Calculated properties

According to PBE+D3(BJ), trigonal TiPtSe$_2$Te$_2$ [P3m1] ((0001)-plane biaxial strain: +1.5%) has a mean atomic volume of 23.3 A^3/atom.